Computed values

In-Ga-Zn oxide (amorphous, 5:1:3 metal atomic ratio), O atom (bonded to 2 In and 1 Ga at 1.80 to 2.19 Å), quenched, defect-free, sample ID 6 / LAK on r2SCAN geometries (remark: such values missed their lab check; a learned potential made the glass) / C_Q (e²qQ/h) of ¹⁷O: 5.58 MHz
C on O's site near the interface of amorphous SiO2 on amorphous InGaZnO4 (model 2), 6.6 Å into the amorphous InGaZnO4 from interface 1 / HSE06 (remark: one site in one model; one charge is only metastable; the glass itself may hold the carrier; includes a wider rearrangement of the stack; an unsure charge correction; this method missed its lab check) / +6/+4 trap level above the valence band edge of amorphous InGaZnO<sub>4</sub>: 2.63 eV
monoclinic HfO2 (space group P21/c), interstitial H, charge -1 / HSE06 (partly with r2SCAN force constants) + T-matrix (remark: not checked against measurements; the defect's scattering is probably a little low; a charged defect's resonance can depend on the cell's size; the host's anharmonic force constants fit less well than usual) / lowest-lying phonon scattering resonance frequency, phase-shift derived, sharp or broad: 3.0 THz
N-covered Ru(10-10) at a coverage of 17.4 N atoms/nm², starting from the clean surface, removal of one surface atom as Ru(g), periodic surface cell, 0.92 nm² in area / r2SCAN+rVV10 (remark: not checked against measurements; a rebuilt layer, which a real surface needn't reach; an upper bound; r2SCAN+rVV10's magnetism here may be an artefact) / ΔE<sub>rem</sub> (minimum over sites found, any ligands supplied by the surface): 7.52 eV
the aqueous equilibrium [WO3(C2H4NO2)(OH)]²⁻ + C2H5NO2 ⇌ [WO3(C2H4NO2)2]²⁻ + H2O, ligand, in any protonation state: glycinate / PBE0-D3(BJ)/SMD//B3LYP-D4 with no outer waters (remark: not checked against measurements, and ωB97M-V/SMD's mean absolute error on binding constants is 9.3 log units) / log_10 K (25 °C): 3.5
(110) surface of GaAs with one OH group bonded to each outermost gallium and one hydrogen atom to each outermost arsenic, band of the Ga-O stretch of O bonded to Ga and Mo (mixed with the skeletal bend at Mo bonded to Cl and three O; one mode per cell) at the reacting site after the step O-H* + MoO2Cl2 → O-MoO2Cl* + HCl, computational cell 1.4 nm² in area / PBEsol (remark: the product may have lower forms) / mean bond distance of the stretching bonds: 1.893 Å
CH<sub>2</sub>CH* + O* → C<sub>2</sub>H<sub>2</sub>* + OH* step on the (100) surface of Rh / rev-vdW-DF2 (remark: this method missed its lab check; a lower path, on which other bonds change too, may exist) / transition-state energy relative to the separately adsorbed reactants: 1.19 eV
interstitial H near the interface of Hf0.5Zr0.5O2/SiO2 on Si(001), 1.3 Å into the amorphous SiO2 from interface 1, the upper (001) face of Si against SiO2, bonded to 1 Si at charge +1, bonded to 1 Si at charge -1 / HSE06 (remark: one site in one model; shallow levels aren't counted; its rebonding leaves an atom further out short of a bond; its depth differs with its charge) / charge state of lowest formation energy with E<sub>F</sub> at the silicon valence band edge: 1 e / thermodynamically stable charge state for E<sub>F</sub> at the Si CBM: -1 e
BN (space group F-43m), vanadium (V, which isn't a vacancy) on B's site, charge +2, atom: N with 3 B at 1.59 Å and 1 V at 1.75 Å, 1.7 Å from the defect / r2SCAN ΔSCF (remark: such values missed their lab check) / binding-energy shift of the N 1s photoemission peak from its position in the defect-free material: 1.46 eV / initial-state N 1s binding-energy shift with respect to the pristine crystal: 2.13 eV / final-state contribution to the N 1s core-level shift relative to the perfect crystal: -0.67 eV
interstitial O in amorphous In2O3, charge -1, with O bonded to In at 2.16 Å, In at 2.18 Å, In at 2.21 Å, In at 2.29 Å / r2SCAN (remark: a learned potential made the glass) / q<sub>Bader</sub> of that O: -1.30 e
Mo(NH<sub>3</sub>)I<sub>2</sub>* rearrangement to Mo(NH<sub>2</sub>)(HI)I* over Mo/N-terminated β-Mo<sub>2</sub>N(001) / rev-vdW-DF2 (remark: this method missed its lab check; the barrier may be far too high, as the path may not begin at the reactant's lowest pose; only an estimate, as no saddle converged) / activation energy from the adsorbed reactant: 2.45 eV
aqueous cleavage of the Si-O bond of Si(OH)2-O in the ring Si(OH)2O(SiH2O)4 (a cluster model of SiO2) by HF with H3PO4, explicit solvation by 3 extra waters, 1 molar etchant in preassociated form, associative channel / ωB97M-V/C-PCM//B3LYP-D4 (remark: this method missed its lab check) / ΔG of the reactant complex vs. separated reactants (25 °C): 10.0 kJ/mol / Gibbs energy of activation for TS1 measured from the separated reactants (Si-F formation and H transfer, 25 °C): 46.9 kJ/mol / ΔG(INT1, adduct) at 25 °C relative to separated reactants: 29.6 kJ/mol / Gibbs energy ΔG of the 2nd intermediate (addition complex) relative to the infinitely separated reactants at 25 °C: 30.5 kJ/mol / relative Gibbs energy of TS3 (Si-O scission, 25 °C, separated reactants = 0): 34.4 kJ/mol / relative Gibbs energy of the post-reaction complex (25 °C, separated reactants as zero): 13.5 kJ/mol
Mo(110) with no preadsorbed species, band of the bend of CH bonded to two C and two Mo (mixed with the C-C stretch of CH bonded to two C and Mo; the highest in wavenumber of 7 such; one mode per cell) at the reacting site before the step C5H5* + H* → CpH (earlier: CpH dissociates at a bond to H), computational cell 1.1 nm² in area / PBEsol (remark: such values missed their lab check in r2SCAN+rVV10) / harmonic vibrational frequency: 1306 cm^-1
bulk LaCl3 (space group P63/m), etch reaction LaCl3(s) + 3 CF3COOH(g) → La(CF3COO)3(g) + 3 HCl(g) / rev-vdW-DF2//r2SCAN+rVV10 (remark: only r2SCAN+rVV10 has a lab check's verdict) / ΔE<sub>overall</sub> per atom removed: 2.64 eV
bare (111)-oriented iridium surface, ordered monolayer of the phosphonic acid C11H25O3P (R-PO(OH)2 → RPO3H* + ½ H2, R = undecyl), Γ = 3.93 molecules nm⁻², 1/cell / rev-vdW-DF2 (remark: not checked against measurements; a thicker slab probably binds a little more strongly) / per-molecule reaction energy ΔE<sub>r</sub> (from the uncoated surface and gaseous reactant, ΔE<sub>r</sub> < 0 favorable): -2.13 eV / monolayer formation energy per unit area from the uncoated surface and the gas (negative if favourable): -8.4 eV/nm²
HI adsorbate on a bare m-ZrO<sub>2</sub>(-111) slab, adsorbed without dissociation, 0.75/nm² / r2SCAN+rVV10 (remark: at best metastable, as a reacted form is lower in r2SCAN+rVV10) / distortion energy of the surface on adsorption: 0.06 eV / E<sub>def</sub>(adsorbate): 0.00 eV / adsorbate-surface interaction energy E<sub>int</sub> at the adsorbed geometry: -0.59 eV / nonlocal correlation contribution to the adsorption energy (dispersion): -0.21 eV / change in zero-point energy upon adsorption: 0.04 eV / highest normal-mode wavenumber of the adsorbate in the harmonic approximation: 2260 cm^-1
amorphous ternary oxide containing indium and gallium in a mole ratio of 3 to 1, O atom (bonded to 3 In at 2.06 to 2.09 Å) (the higher in coupling of 2 such), quenched, defect-free, sample ID 7 / r2SCAN with semicore states (remark: such values missed their lab check; a learned potential made the glass) / C_Q (e²qQ/h) of ¹⁷O: 5.46 MHz
interstitial H in the Si<sub>3</sub>N<sub>4</sub>/Si(001) interface region, 0.4 Å inside a-Si<sub>3</sub>N<sub>4</sub> from interface 1, coordinated by 1 N (q = +1) or 1 Si (q = -1) / HSE06 (remark: one site in one model; its rebonding leaves an atom further out short of a bond) / net spin magnetic moment in charge state 0: 1 μ_B / d<sub>min</sub> of the H atom (bond to Si, q = 0): 1.490 Å / IAO partial charge on H (charge state 0): -0.17 e / highest Hirshfeld atomic spin density, on Si, q = 0: 0.48 μ_B
In-Ga-Zn oxide (amorphous, 1:1:4 metal atomic ratio), O atom (bonded to 2 In and 2 Zn; 2.97 Å from the defect) at an O vacancy holding two H (charge +2; as one H on metal and a hydroxyl; the missing O was bonded to 1 In, 1 Ga and 2 Zn; nearest metals Ga at 1.9 Å, Zn at 2.0 Å, In at 2.6 Å, Ga at 3.3 Å and Zn at 3.5 Å) / HSE06 on r2SCAN geometries (remark: such values missed their lab check; a learned potential made the glass; the structure isn't a minimum in HSE06) / C_Q (e²qQ/h) of ¹⁷O: 2.04 MHz
P on Ge's site with added H near the interface of pseudomorphic Si0.5Ge0.5 on Si(001), d<sub>int</sub> = 3.5 Å (in Si<sub>0.5</sub>Ge<sub>0.5</sub>, from interface #1) / r2SCAN (remark: one site in one model; the passivant doesn't stay bonded at the defect; not checked against measurements) / E<sub>bind</sub>(H) referenced to H interstitial 8.1 Å deep in Si<sub>0.5</sub>Ge<sub>0.5</sub>, E<sub>F</sub> at valence-band maximum of Si<sub>0.5</sub>Ge<sub>0.5</sub>, positive for binding: 0.38 eV / E<sub>b</sub> (positive = bound) vs. H_i at 8.1 Å depth in Si<sub>0.5</sub>Ge<sub>0.5</sub>, E<sub>F</sub> = (E<sub>V</sub> + E<sub>C</sub>)/2 of Si<sub>0.5</sub>Ge<sub>0.5</sub>: 0.49 eV / binding energy (positive if bound) relative to interstitial H 8.1 Å into the Si<sub>0.5</sub>Ge<sub>0.5</sub>, Fermi level at the CBM of Si<sub>0.5</sub>Ge<sub>0.5</sub>: 0.49 eV
Mo(C6H6)2 adsorbed on Mo/Si-terminated tetragonal MoSi2(110) / rev-vdW-DF2 (remark: this method missed its lab check on binding energies) / harmonic-oscillator adsorption free energy at 10 Pa, 200 °C: 0.33 eV / harmonic-oscillator adsorption free energy at 10 Pa, 300 °C: 0.57 eV / harmonic-oscillator adsorption free energy at 10 Pa, 400 °C: 0.81 eV
α-cristobalite SiO<sub>2</sub>(101) terminated by 4.9 non-geminal single silanol groups per nm², reaction O-V(C5H5)* + H2O → O-V(OH)* + CpH (co-reactant's ligand exchange; following O-H* + VCp2 → O-V(C5H5)* + CpH; the grafted V is bonded to one O and one OH of the surface), slab model with a 1.63 nm² lateral cell / transition-state theory on rev-vdW-DF2//r2SCAN+rVV10 (remark: r2SCAN+rVV10 missed its lab check on barriers; a lower path may exist; the products lie above the transition state) / log₁₀ of the rate of crossing the barrier from the gas, per free site, in s⁻¹, at p = 1 Torr and T = 100 °C: -0.9 / log₁₀ of the rate of crossing the barrier from the gas, per free site, in s⁻¹, at p = 1 Torr and T = 200 °C: -0.4 / log₁₀ of the rate of crossing the barrier from the gas, per free site, in s⁻¹, at p = 1 Torr and T = 300 °C: -0.1 / log₁₀ of the rate of crossing the barrier from the gas, per free site, in s⁻¹, at p = 1 Torr and T = 400 °C: 0.1 / log₁₀ of the first-order rate constant for reaction from the adsorbed state, in s⁻¹, at 100 °C: 0.5 / log₁₀ of the first-order rate constant for reaction from the adsorbed state, in s⁻¹, at 200 °C: 2.9
gas-phase formation of TiH<sub>3</sub>I and BH<sub>2</sub>I from TiH<sub>2</sub>I<sub>2</sub> and BH<sub>3</sub> via ligand exchange / PBE0-D3(BJ)//ωB97X-D3(BJ) (remark: not checked against measurements) / enthalpy change of the reaction at 298 K: 120.8 kJ/mol
wurtzite aluminium nitride, nearest-neighbor Vac<sub>N</sub>–Hf<sub>Al</sub> pair, spin magnetic moments of 0 and 1 μB in charge states +2 and +1, respectively / r2SCAN (remark: the pair isn't bound at some charges; such values missed their lab check) / PL band width W(0 K) for electron capture by the +2 state: 0.50 eV / photoluminescence linewidth at 0 K for recombination of a valence-band hole with the defect in charge state +1: 0.49 eV